First-principles data

Task: estimate the rev-vdW-DF2 result for an ordered monolayer of the alcohol C10H5F17O (R-OH → RO* + ½ H2, R = 1H,1H,2H,2H-perfluorodecyl) on bare Ta(110) (3.26 molecules per nm², 1 per cell).
Answer: number of gauche bonds in the tails 0 per cell, mean number of bonds to the surface 3 per molecule and mean bond length from the molecule's O to the surface's Ta 2.23 Å

Task: estimate the rev-vdW-DF2 result for an ordered monolayer of the phosphonic acid C12H27O3P (R-PO(OH)2 → RPO3H* + H*, R = dodecyl, H* on a surface anion) on bare tetragonal SrTiO3(001), TiO2-ended (3.3 molecules per nm², 1 per cell).
Answer: number of gauche bonds in the tails 0 per cell, mean number of bonds to the surface 2 per molecule and mean bond length from the molecule's O to the surface's Ti 2.00 Å

Task: estimate the rev-vdW-DF2 result for an ordered monolayer of the alcohol C8H18O (R-OH → RO* + H*, R = octyl, H* on a surface anion) on adsorbate-free hexagonal-phase La₂O₃(0001) (3.74 molecules per nm², 2 per cell) (remark: includes a rearrangement of the surface).
Answer: number of gauche bonds in the tails 0 per cell, mean number of bonds to the surface 3 per molecule and mean bond length from the molecule's O to the surface's La 2.67 Å

Q: What does rev-vdW-DF2 give for an ordered monolayer of the phosphonic acid C10H6F17O3P (R-PO(OH)2 → RPO3H* + ½ H2, R = 1H,1H,2H,2H-perfluorodecyl) on bare WC(0001), ending in W (2.28 molecules per nm², 1 per cell)?
A: The number of gauche bonds in the tails is 1 per cell, the mean number of bonds to the surface is 3 per molecule and the mean bond length from the molecule's O to the surface's W is 2.26 Å.

Q: What does rev-vdW-DF2 give for an ordered monolayer of the alkene C12H7F17 (Ge-H* + R-CH=CH2 → Ge-CH2CH2R*, R = 1H,1H,2H,2H-perfluorodecyl) on H-terminated Ge(111) (one H per surface Ge atom) (2.41 molecules per nm², 1 per cell)?
A: The number of gauche bonds in the tails is 0 per cell, the mean number of bonds to the surface is 1 per molecule and the bond length from the molecule's C to the surface's Ge is 2.01 Å.

Q: What does rev-vdW-DF2 give for an ordered monolayer of the amine C18H39N (R-NH2 → RNH2*, R = octadecyl) on clean RuAl(110) (5.32 molecules per nm², 2 per cell) (remark: r2SCAN+rVV10's magnetism here may be an artefact)?
A: The number of gauche bonds in the tails is 0 per cell, the mean number of bonds to the surface is 1 per molecule and the mean bond length from the molecule's N to the surface's Ru is 2.27 Å.

Q: What does rev-vdW-DF2 give for an ordered monolayer of the alcohol C18H38O (R-OH → RO* + H*, R = octadecyl, H* on a surface anion) on adsorbate-free α-Al₂O₃(1-102) (4.11 molecules per nm², 1 per cell)?
A: The number of gauche bonds in the tails is 0 per cell, the mean number of bonds to the surface is 1 per molecule and the bond length from the molecule's O to the surface's Al is 1.83 Å.

Task: estimate the rev-vdW-DF2 result for an ordered monolayer of the thiol C10H5F17S (R-SH → RS* + ½ H2, R = 1H,1H,2H,2H-perfluorodecyl) on unmodified platinum (111) (3.75 molecules per nm², 1 per cell).
Answer: number of gauche bonds in the tails 0 per cell, mean number of bonds to the surface 3 per molecule and mean bond length from the molecule's S to the surface's Pt 2.51 Å

Q: What does rev-vdW-DF2 give for an ordered monolayer of the amine C4H11N (R-NH2 → RNH2*, R = butyl) on clean TiC(100) (3.57 molecules per nm², 1 per cell)?
A: The number of gauche bonds in the tails is 0 per cell, the mean number of bonds to the surface is 1 per molecule and the bond length from the molecule's N to the surface's Ti is 2.34 Å.

Task: estimate the rev-vdW-DF2 result for an ordered monolayer of the sulfonic acid C18H38O3S (R-SO3H → RSO3* + H*, R = octadecyl, H* on a surface anion) on clean MgO(100) (3.79 molecules per nm², 1 per cell).
Answer: number of gauche bonds in the tails 0 per cell, mean number of bonds to the surface 2 per molecule and mean bond length from the molecule's O to the surface's Mg 2.08 Å

Q: What does rev-vdW-DF2 give for an ordered monolayer of the phosphonic acid C11H25O3P (R-PO(OH)2 → RPO3H* + ½ H2, R = undecyl) on unmodified rhodium (111) (4.6 molecules per nm², 2 per cell)?
A: The number of gauche bonds in the tails is 0 per cell, the mean number of bonds to the surface is 2 per molecule and the mean bond length from the molecule's O to the surface's Rh is 2.12 Å.

Q: What does rev-vdW-DF2 give for an ordered monolayer of the thiol C11H22S (R-SH → RS* + H*, R = undec-10-enyl, H* on a surface anion) on clean GaN(10-10) (4.06 molecules per nm², 2 per cell)?
A: The number of gauche bonds in the tails is 0 per cell, the mean number of bonds to the surface is 1.5 per molecule and the mean bond length from the molecule's S to the surface's Ga is 2.42 Å.